Computed values

| Crystal | Symmetry | System | observed | Functional | Remark | Result |
|---|---|---|---|---|---|---|
| Ti3Cs4S14 | C2/c | Sc incorporated on the Ti sublattice (8-fold site), 1 in every 6 substituted | - | r²SCAN | - | computed largest eigenvalue gap in the neighborhood of the Fermi level 1.458 eV; computed E_LUMO − E_HOMO 0.000 eV |
| tin disulfide | Fd-3m | Si incorporated on the Sn sublattice, 12.5% Si doping | undoped SnS2 (P-3m1): band gap 2.31 eV | r²SCAN | - | computed largest eigenvalue gap in the neighborhood of the Fermi level 1.322 eV; computed E_LUMO − E_HOMO 1.322 eV |
| Ga7InP8 | Amm2 | neutral In on the Ga site (site 4 of 4), simulation box of 32 atoms | - | DD-r2SCANH | - | computed largest eigenvalue gap in the neighborhood of the Fermi level 2.211 eV; computed E_LUMO − E_HOMO 2.211 eV |
| AlCuI4 | I-4 | Si incorporated on the Al sublattice, 1 in every 5 substituted | - | r²SCAN | doubtful | computed largest eigenvalue gap in the neighborhood of the Fermi level 1.579 eV |
| cesium pentafluoroaluminate | P4/mmm | - | - | DD-r2SCANH | - | computed largest eigenvalue gap in the neighborhood of the Fermi level 11.42 eV; computed E_LUMO − E_HOMO 11.42 eV |
| SnPb3S4 | Cmmm | Al incorporated on the Pb sublattice (site 2 of 2), 1 in every 12 substituted | - | PBEsol | - | computed largest eigenvalue gap in the neighborhood of the Fermi level 0.352 eV; computed E_LUMO − E_HOMO 0.000 eV |
| Cu3VS2Te2 | Cmm2 | Ag substituting for Cu (site 2 of 2), 1 in 12 | - | RS-DDH | - | computed largest eigenvalue gap in the neighborhood of the Fermi level 1.244 eV; computed E_LUMO − E_HOMO 1.244 eV |
| SrGeN2 | P2_1/c | neutral missing Ge atom, simulation box of 32 atoms | - | r²SCAN | doubtful | computed largest eigenvalue gap in the neighborhood of the Fermi level 1.521 eV |
| titanite-type CaGe2O5 | C2/c | - | - | SOGGA11 | - | computed largest eigenvalue gap in the neighborhood of the Fermi level 3.421 eV; computed E_LUMO − E_HOMO 3.421 eV |
| hafnon (hafnium silicate) | - | neutral Si on the Hf site, simulation box of 36 atoms | undoped HfSiO4 (amorphous): band gap 6.0 eV | HSE06 | - | computed largest eigenvalue gap in the neighborhood of the Fermi level 5.231 eV; computed E_LUMO − E_HOMO 5.231 eV |
| Zr3GeO8 | I-42m | Sr incorporated on the Zr sublattice (8-fold site), 1 in every 6 substituted | - | r²SCAN | - | computed largest eigenvalue gap in the neighborhood of the Fermi level 4.237 eV; computed E_LUMO − E_HOMO 0.111 eV |
| GaInSe3 | Cc | - | - | HSE06 | - | computed largest eigenvalue gap in the neighborhood of the Fermi level 1.795 eV; computed E_LUMO − E_HOMO 1.795 eV |